First-principles data

When the (11-20) surface of SrGeF (R-3m) (slab thickness = 8.1 Å) is calculated with MS0 (remark: doubtful: it includes the strain energy of another functional's geometry), the E_surf is 0.66 J/m2. When the (11-20) surface of LaY4Al2 (R-3m) (slab thickness = 8.0 Å) is calculated with r2SCAN+SOC (remark: doubtful: it includes the strain energy of another functional's geometry), the E_surf is 1.07 J/m2. When the (11-20) surface of Sr2PtAl (R3m) (slab thickness = 6.5 Å) is calculated with optB88-vdW (remark: doubtful: it includes the strain energy of another functional's geometry), the E_surf is 0.73 J/m2. We ran MACE-MPA-0 (machine-learned potential) on the (010) surface of RuCoNi (Pmm2) (slab thickness = 8.9 Å) and found that its E_surf is 2.55 J/m2. When the (001) surface of Co2PdNi6 (C2/m) (slab thickness = 14.2 Å) is calculated with SevenNet-l3i5 (machine-learned potential), the E_surf is 2.75 J/m2. We ran DFT-PBEsol on the (100) surface of BaZn2Si2 (I4/mmm) (slab thickness = 4.4 Å) and found that its E_surf is 0.90 J/m2. When the (11-20) surface of Co3Al (P-6m2) (slab thickness = 5.1 Å) is calculated with DFT-r2SCAN (remark: doubtful: it includes the strain energy of another functional's geometry), the E_surf is 2.09 J/m2. When the (11-20) surface of Sn2Ge3SeTe4 (R3m) (slab thickness = 6.5 Å) is calculated with r2SCAN+rVV10 (remark: doubtful: it includes the strain energy of another functional's geometry), the E_surf is 0.48 J/m2. We ran DFT-PBEsol on the (010) surface of La2PtSn2 (C2/m) (4.6 Å film) and found that its E_surf is 1.13 J/m2. When the (101) surface of Hf3RuCu2 (P4/mmm) (slab thickness = 9.1 Å) is calculated with optB88-vdW (remark: doubtful: it includes the strain energy of another functional's geometry), the E_surf is 2.37 J/m2. We ran DFT-HSE06 on the (100) surface of SrGaAlSe4 (P4/nbm) (slab thickness = 11.5 Å) and found that its E_surf is 0.21 J/m2. We ran DFT-PBEsol on the (11-20) surface of Ta2TiSiC4 (P3m1) (8.2 Å film) and found that its E_surf is 2.14 J/m2. We ran N12-SX on the (110) surface of NaO (Cmce) (8.6 Å film) (remark: doubtful: it includes the strain energy of another functional's geometry) and found that its E_surf is 0.59 J/m2. When the (11-20) surface of Zr2TiVC4 (R3m) (7.9 Å film) is calculated with DFT-r2SCAN, the E_surf is 3.05 J/m2. When the (110) surface of Zr6N5 (C2/m) (13.9 Å film) is calculated with HISS (remark: doubtful: it includes the strain energy of another functional's geometry), the E_surf is 2.42 J/m2. When the (101) surface of TaRu5Si4 (P4/mmm) (slab thickness = 11.4 Å) is calculated with DFT-r2SCAN, the E_surf is 2.83 J/m2.